Computed values

PBEsol gives LaCu4In (Cmmm) a volume of 17 Å³ per atom.